Simulation summary

Calculations on Cu<sub>2</sub>CrAlO<sub>4</sub> in C2/m with PET-OMat-S (machine-learned potential) yield a shear modulus (Hill average) of 64.03 GPa, a Young's modulus (Hill average) of 169.6 GPa, a highest zone-centre vibration of the computed cell of 746.5 cm⁻¹, a Poisson's ratio (Hill average) of 0.325, a longitudinal speed of sound in a polycrystal of 6.903 km/s and a transverse speed of sound in a polycrystal of 3.517 km/s.